{"formula": "α-alumina", "case": "C-for-Al substitution complexed with a Zr-for-Al substitution, charge -1, spin 1/2, about C1 symmetry, nucleus: Al with 6 O at 1.81 to 2.04 Å, 3.13 Å from the atom with the most spin", "xc": "r²SCAN on HSE06 geometries", "remark": "this charge is never the stable one; the isotropic part lacks core polarization", "isotropic ²⁷Al hyperfine coupling a [MHz]": 18.5, "axial ²⁷Al hyperfine coupling b (A∥ = a + 2b) [MHz]": 1.74}
{"formula": "aluminum nitride", "case": "Ga-for-Al substitution complexed with an Al vacancy, charge 0, spin 3/2, about Cs symmetry, nucleus: Al with 4 N at 1.86 to 1.89 Å, 1.86 Å from the atom with the most spin, mean of 2 alike, the higher in isotropic coupling's size of 2 such", "xc": "DD-PBE0 on HSE06 geometries", "remark": "the isotropic part lacks core polarization", "isotropic ²⁷Al hyperfine coupling a [MHz]": -8.53, "axial ²⁷Al hyperfine coupling b (A∥ = a + 2b) [MHz]": 0.39}